Computed values

1. the reaction Al(CH3)2Cl2* → Al(CH3)2Cl* + Cl* on Al/Rh-terminated RhAl(110): r2SCAN+rVV10//rev-vdW-DF2 (remark: this method puts whole depositions too far uphill) reaction energy (each species adsorbed separately) -0.53 eV
2. bare Mo(110) surface, reaction SiHMe3 → SiMe3* + H* (dissociative adsorption), 1.12 nm² slab cell: rev-vdW-DF2//r2SCAN+rVV10 (remark: not checked against measurements) reaction energy (from the separated reactants to the product) -1.86 eV
3. the reaction CF3C(O)O* → CF2C(O)O* + F* on Ru(0001): optB88-vdW//rev-vdW-DF2 (remark: not checked against measurements) reaction energy (each species adsorbed separately) -0.36 eV
4. clean Si(100)-p(2×2) with buckled dimers, etch step (*Si)2(*SiI)SiI → the surface without it + SiI2(g) (SiI2 leaving, with its neighbour's I; once the site has reacted with 1 I2), lateral cell area of 1.18 nm²: rev-vdW-DF2//r2SCAN+rVV10 (remark: not checked against measurements; for the first to leave a perfect terrace; it's only for a move to another site) reaction energy (to the adsorbed products, before desorption) 2.53 eV
5. the reaction NH* + O* → OH* + N* on Ni-terminated δ-Ni2Si(100) (axes b < a < c): r2SCAN+rVV10//rev-vdW-DF2 (remark: not checked against measurements) reaction energy (each species adsorbed separately) 0.40 eV
6. reaction Al(hfac)(CH3)* → Al(CH3)* + hfac* on Rh(111), hfac: hexafluoroacetylacetonate: r2SCAN+rVV10//rev-vdW-DF2 (remark: this method puts whole depositions too far uphill; the slab's lower magnetic state isn't used) reaction energy (each species adsorbed separately) 1.19 eV
7. breakdown of CNC(CH3)(O)NC already adsorbed on nickel (111) into CH3C(O)NC* and CN*: r2SCAN+rVV10//rev-vdW-DF2 (remark: not checked against measurements) reaction energy (each species adsorbed separately) -0.91 eV
8. bare W(110) surface, reaction [C5H13O2Si]* + Mo(CO)6 → [C5H13O2Si]Mo(CO)5* + CO at a full inhibitor layer of trimethoxy(propyl)silane (bound by Si(nPr)(OMe)3 → SiC5H13O2* + CH2O* + ½ H2; 2.0 per nm²), lateral cell area: 1.48 nm²: optB88-vdW//r2SCAN+rVV10 (remark: not checked against measurements) reaction energy (from the separated reactants to the adsorbed products) 0.81 eV